Computed values

Compound; Symmetry; System; Functional; Remark; Result
Al2SiO5; Pnnm, orthorhombic; Ti substituting for Al, 4e site (0, 0, 0.24); r2SCAN with HSE06 band edges; -; emission bandwidth at 300 K for hole capture by a center of charge 0 0.80 eV
CaCN2; R-3m; Si on N's site; r2SCAN with HSE06 band edges; further charges may be stable; full width at half maximum of the emission band at 300 K for electron capture at charge 0 0.58 eV
Y3ONS2; C2/m, monoclinic; N antisite on the S site, 4i position, fractional coordinates 0.22, 0, 0.15; r2SCAN with HSE06 band edges; -; full width at half maximum of the emission band at 300 K for electron capture at charge 0 0.48 eV
orthorhombic BaNb2O6; C2221, orthorhombic; O vacancy defect, on the 8c site with fractional coordinates (-0.0, 0.16, 0.61); r2SCAN with HSE06 band edges; "further charges may be stable; The perfect crystal gains by a distortion that a defect or a carrier set off in another calculation, so it is probably unstable at 0 K, and these numbers are for the undistorted form"; emission bandwidth at 300 K for hole capture by a center of charge +1 0.67 eV